Within GGA-PBEsol, the band of the bend of CH bonded to two C and Hf (the 6th highest in wavenumber of 6 such; 3 modes per cell) at the reacting site after the step O-Hf(C5H5)(NMe2)2* → O-HfH(C5H5)(NMe2)* + MeN=CH2 (earlier: HfCp(NMe2)3 binds at O-H and loses NMe2 as HNMe2) on α-cristobalite SiO2(101) with 4.9 single silanols per nm² (1.6 nm² cell) (remark: such values missed their lab check in r2SCAN+rVV10; the product may have lower forms) is found to have an intensity-weighted average harmonic wavenumber of 798 cm^-1.

The band of the N-H stretch of hydrogen-bonded NH bonded to two Si (the higher in wavenumber of 2 such; one mode per cell) at the reacting site after the step N-H* + SiH2I2 → N-SiH2I* + HI on β-phase Si₃N₄ (0001) surface with areal densities of 6.0 NH₂/nm² and 6.0 NH/nm² (supercell cross-section 1.5 nm²) was studied in r2SCAN+rVV10 (remark: such values missed their lab check in r2SCAN+rVV10; the product may have lower forms), where its ω_harm equals 3314 cm^-1 and its ω_harm (D in place of H) equals 2421 cm^-1.